Simulation summary

Calculations on FrSrSb [P4/nmm] with DFT-HSE06 yield a calculated energy gap of 1.6 eV.
With DFT-HSE06, we obtain for CuZnF₅ [C2/c] a calculated energy gap of 3.0 eV.